First-principles data

We ran harmonic transition-state theory on r2SCAN+rVV10//rev-vdW-DF2 on the decomposition of surface-bound CH3CHC to surface-bound CH2CHC and hydrogen adatom on Ir(111) (remark: the same calculation in rev-vdW-DF2 missed its lab check on barriers) and found that its log10 kf(200 °C) in s⁻¹ is 5.9, its log10 kf(300 °C) in s⁻¹ is 7.1, its log10 kf(400 °C) in s⁻¹ is 7.9 and its common logarithm of the rate constant of the back reaction in s⁻¹ per site, at 300 °C and unit coverages is 6.5.

We ran harmonic transition-state theory on r2SCAN+rVV10//rev-vdW-DF2 on the reaction CHNC(CH3)NC* → CNC(CH3)NC* + H* on Rh(111) (remark: the same calculation in rev-vdW-DF2 missed its lab check on barriers; no saddle, as the path falls straight to the products; the slab's lower magnetic state isn't used) and found that its log10 kf(200 °C) in s⁻¹ is 5.3, its log10 kf(300 °C) in s⁻¹ is 6.8, its log10 kf(400 °C) in s⁻¹ is 7.8 and its common logarithm of the rate constant of the back reaction in s⁻¹ per site, at 300 °C and unit coverages is 1.7.

We ran harmonic transition-state theory on rev-vdW-DF2 on the fragmentation of Cu(111)-bound BN(C(CH3)(NCH3))(CH3) into adsorbed atomic boron and adsorbed N,N'-dimethylacetamidinate (Me-amd) (Me-amd: N,N'-dimethylacetamidinate) (remark: this method missed its lab check on barriers) and found that its log10 kf(200 °C) in s⁻¹ is -9.8, its log10 kf(300 °C) in s⁻¹ is -6.0, its log10 kf(400 °C) in s⁻¹ is -3.2 and its common logarithm of the rate constant of the back reaction in s⁻¹ per site, at 300 °C and unit coverages is 10.3.

When the loss of one H atom from adsorbed CH2NH to the Al/Ni-terminated NiAl(110) surface, leaving CH2N* and H* is calculated with harmonic transition-state theory on rev-vdW-DF2 (remark: this method missed its lab check on barriers), the log10 kf(200 °C) in s⁻¹ is 4.7, the log10 kf(300 °C) in s⁻¹ is 6.3, the log10 kf(400 °C) in s⁻¹ is 7.4, the common logarithm of the rate constant of the back reaction in s⁻¹ per site, at 300 °C and unit coverages is 2.0 and the log10 of the reactive sticking probability at 300 °C is -1.8.

When *W(CH3) → *W(CH2) + *H on t-WSi2(112) (tetragonal phase, Si-terminated) is calculated with harmonic transition-state theory on optB88-vdW//rev-vdW-DF2 (remark: the same calculation in rev-vdW-DF2 missed its lab check on barriers; the barrier may be too low, as DFT didn't follow the whole path), the log10 kf(200 °C) in s⁻¹ is 4.2, the log10 kf(300 °C) in s⁻¹ is 5.5, the log10 kf(400 °C) in s⁻¹ is 6.5 and the common logarithm of the rate constant of the back reaction in s⁻¹ per site, at 300 °C and unit coverages is 6.3.

We ran harmonic transition-state theory on RPBE//rev-vdW-DF2 on the reaction TiF4* + SiH3* → TiF3* + SiH3F* on Si-terminated C49-TiSi2(021) (axes a < c < b) (remark: only an estimate, as no saddle converged; further bonds break past the saddle) and found that its log10 of the forward rate constant in site⁻¹ s⁻¹ at 200 °C and unit coverages is 2.2, its log10 of the forward rate constant in site⁻¹ s⁻¹ at 300 °C and unit coverages is 3.8 and its log10 of the forward rate constant in site⁻¹ s⁻¹ at 400 °C and unit coverages is 4.9.

We ran harmonic transition-state theory on rev-vdW-DF2 on the reaction CHC(O)CHCCHC* → CCHCCHCO* + CH* on Ru(0001) (remark: this method missed its lab check on barriers) and found that its log10 kf(200 °C) in s⁻¹ is 11.1, its log10 kf(300 °C) in s⁻¹ is 11.6, its log10 kf(400 °C) in s⁻¹ is 11.9 and its common logarithm of the rate constant of the back reaction in s⁻¹ per site, at 300 °C and unit coverages is 3.7.

When the reaction MoH2Cp2* → MoH2(Cp)* + (Cp)* on Mo(110) precovered with 1.7 (Cp) per nm² (simulation cell of 1.75 nm² in the surface plane) is calculated with harmonic transition-state theory on RPBE//rev-vdW-DF2 (remark: the barrier may be far too high, as the path may not begin at the reactant's lowest pose; may be too fast, as any rise to the separated fragments isn't counted), the log10 kf(200 °C) in s⁻¹ is 4.6, the log10 kf(300 °C) in s⁻¹ is 6.1, the log10 kf(400 °C) in s⁻¹ is 7.2 and the log10 of the unblocked reaction probability per gas-surface encounter at 300 °C (no blocking by the layer) is -0.1.

We ran harmonic transition-state theory on RPBE//rev-vdW-DF2 on the Ir(CH3)F5* + H* → IrF5* + CH4* step on the (110) surface of IrAl with mixed Al/Ir termination (remark: only an estimate, as no saddle converged) and found that its log10 of the forward rate constant in site⁻¹ s⁻¹ at 200 °C and unit coverages is 3.0, its log10 of the forward rate constant in site⁻¹ s⁻¹ at 300 °C and unit coverages is 5.1, its log10 of the forward rate constant in site⁻¹ s⁻¹ at 400 °C and unit coverages is 6.5 and its common logarithm of the rate constant of the back reaction in s⁻¹ per site, at 300 °C and unit coverages is -4.7.

We ran harmonic transition-state theory on rev-vdW-DF2 on the loss of one H atom from adsorbed CH3CHCHC to the Al/Rh-terminated RhAl(110) surface, leaving CH2CHCHC* and H* (remark: this method missed its lab check on barriers; the barrier may be far too high, as the path may not begin at the reactant's lowest pose) and found that its log10 kf(200 °C) in s⁻¹ is 5.8, its log10 kf(300 °C) in s⁻¹ is 7.0, its log10 kf(400 °C) in s⁻¹ is 8.0 and its common logarithm of the rate constant of the back reaction in s⁻¹ per site, at 300 °C and unit coverages is 6.5.

We ran harmonic transition-state theory on rev-vdW-DF2 on the reaction Ru(acac)2* → Ru(acac)* + acac* on Al-terminated RuAl(100) (acac: acetylacetonate) (remark: this method missed its lab check on barriers) and found that its log10 kf(200 °C) in s⁻¹ is 4.1, its log10 kf(300 °C) in s⁻¹ is 5.7, its log10 kf(400 °C) in s⁻¹ is 6.9 and its common logarithm of the rate constant of the back reaction in s⁻¹ per site, at 300 °C and unit coverages is 9.0.

When the surface reaction CH3I* → CH3* + I* on the Ni-terminated δ-Ni2Si(100) surface (axes b < a < c) is calculated with harmonic transition-state theory on RPBE//rev-vdW-DF2, the log10 kf(200 °C) in s⁻¹ is 7.2, the log10 kf(300 °C) in s⁻¹ is 8.1, the log10 kf(400 °C) in s⁻¹ is 8.8, the common logarithm of the rate constant of the back reaction in s⁻¹ per site, at 300 °C and unit coverages is -0.7 and the log10 of the reactive sticking probability at 300 °C is -4.1.

We ran harmonic transition-state theory on optB88-vdW//rev-vdW-DF2 on the formation of SiIOC(CH3)(CHC(CH3)(O))* and I* from SiI2OC(CH3)(CHC(CH3)(O))* on the PtSi(011) surface terminated by Si atoms (axes chosen so that b < a < c) (remark: the same calculation in rev-vdW-DF2 missed its lab check on barriers) and found that its log10 kf(200 °C) in s⁻¹ is 10.9, its log10 kf(300 °C) in s⁻¹ is 11.2, its log10 kf(400 °C) in s⁻¹ is 11.5 and its common logarithm of the rate constant of the back reaction in s⁻¹ per site, at 300 °C and unit coverages is 7.9.

We ran harmonic transition-state theory on r2SCAN+rVV10//rev-vdW-DF2 on the loss of one H atom from adsorbed CH3N to the Ni/Si-terminated NiSi(111) surface, leaving CH2N* and H* (remark: the same calculation in rev-vdW-DF2 missed its lab check on barriers) and found that its log10 kf(200 °C) in s⁻¹ is 2.9, its log10 kf(300 °C) in s⁻¹ is 4.6, its log10 kf(400 °C) in s⁻¹ is 5.7 and its common logarithm of the rate constant of the back reaction in s⁻¹ per site, at 300 °C and unit coverages is 1.7.

When the surface reaction Mo(NH2)(PF3)3(ads) → Mo(NH)(PF3)3(ads) + H(ads) on the Mo/N-terminated (001) plane of β-Mo2N is calculated with harmonic transition-state theory on RPBE//rev-vdW-DF2, the log10 kf(200 °C) in s⁻¹ is -0.7, the log10 kf(300 °C) in s⁻¹ is 1.7, the log10 kf(400 °C) in s⁻¹ is 3.4 and the common logarithm of the rate constant of the back reaction in s⁻¹ per site, at 300 °C and unit coverages is 3.6.

We ran harmonic transition-state theory on RPBE//rev-vdW-DF2 on the surface reaction O2_ads → 2 O_ads at the Co/Si-terminated (110) surface of CoSi2 (remark: it probably has a faster way to split) and found that its log10 kf(200 °C) in s⁻¹ is 12.7, its log10 kf(300 °C) in s⁻¹ is 12.7, its log10 kf(400 °C) in s⁻¹ is 12.8, its common logarithm of the rate constant of the back reaction in s⁻¹ per site, at 300 °C and unit coverages is -23.8 and its log10 of the reactive sticking probability at 300 °C is 0.0.

When the loss of one O atom from adsorbed HCO to the Al/Sc-terminated Al3Sc(111) surface, leaving CH* and O* is calculated with harmonic transition-state theory on optB88-vdW//rev-vdW-DF2 (remark: the same calculation in rev-vdW-DF2 missed its lab check on barriers), the log10 kf(200 °C) in s⁻¹ is 11.7, the log10 kf(300 °C) in s⁻¹ is 12.0, the log10 kf(400 °C) in s⁻¹ is 12.2 and the common logarithm of the rate constant of the back reaction in s⁻¹ per site, at 300 °C and unit coverages is -5.9.

When Hf(NH2)Cl(ads) → HfCl(ads) + NH2(ads) on mixed-terminated (Hf/N) HfN(100) is calculated with harmonic transition-state theory on r2SCAN+rVV10//rev-vdW-DF2 (remark: the same calculation in rev-vdW-DF2 missed its lab check on barriers; the program warned about an electronic state), the log10 kf(200 °C) in s⁻¹ is -4.6, the log10 kf(300 °C) in s⁻¹ is -1.6, the log10 kf(400 °C) in s⁻¹ is 0.6 and the common logarithm of the rate constant of the back reaction in s⁻¹ per site, at 300 °C and unit coverages is 10.5.

We ran harmonic transition-state theory on RPBE//rev-vdW-DF2 on the dissociation step *CH2C → *CH2 + *C on the Al-terminated (110) facet of Al3Ti (remark: the saddle has no imaginary mode on a rigid slab) and found that its log10 kf(200 °C) in s⁻¹ is -3.3, its log10 kf(300 °C) in s⁻¹ is -0.4, its log10 kf(400 °C) in s⁻¹ is 1.6 and its common logarithm of the rate constant of the back reaction in s⁻¹ per site, at 300 °C and unit coverages is 5.4.

When the reaction Ti(N(CH3)2)(Cp)* → Ti(Cp)* + N(CH3)2* on Al-terminated γ-TiAl(110) is calculated with harmonic transition-state theory on rev-vdW-DF2 (remark: this method missed its lab check on barriers), the log10 kf(200 °C) in s⁻¹ is 3.3, the log10 kf(300 °C) in s⁻¹ is 5.1, the log10 kf(400 °C) in s⁻¹ is 6.3 and the common logarithm of the rate constant of the back reaction in s⁻¹ per site, at 300 °C and unit coverages is 5.4.

We ran harmonic transition-state theory on optB88-vdW//rev-vdW-DF2 on the elementary step SiBr3I* + * → SiBr2I* + Br* on TaSi2(10-12) with Si termination (remark: the same calculation in rev-vdW-DF2 missed its lab check on barriers) and found that its log10 kf(200 °C) in s⁻¹ is 8.7, its log10 kf(300 °C) in s⁻¹ is 9.4, its log10 kf(400 °C) in s⁻¹ is 9.8, its common logarithm of the rate constant of the back reaction in s⁻¹ per site, at 300 °C and unit coverages is -3.4 and its log10 of the reactive sticking probability at 300 °C is -2.5.

We ran harmonic transition-state theory on r2SCAN+rVV10//rev-vdW-DF2 on the MoSi2(10-11) surface reaction SiBrCl* → SiCl* + Br* (hexagonal crystal structure, Si-terminated slab) (remark: the same calculation in rev-vdW-DF2 missed its lab check on barriers; the surface itself rearranges) and found that its log10 kf(200 °C) in s⁻¹ is 9.3, its log10 kf(300 °C) in s⁻¹ is 9.9, its log10 kf(400 °C) in s⁻¹ is 10.3 and its common logarithm of the rate constant of the back reaction in s⁻¹ per site, at 300 °C and unit coverages is 4.1.